{"compound": "Rb2Mg3O4", "space_group": "Ibam", "system": "ion: Mg, by: vacancy", "method": "the learned potential PET-MAD (on structures that it relaxed and DFT didn't)", "Mg vacancy migration barrier from a machine-learned potential [eV]": 1.45, "activation energy for magnesium migration in all three dimensions by the vacancy mechanism, from a machine-learned interatomic potential [eV]": 3.60}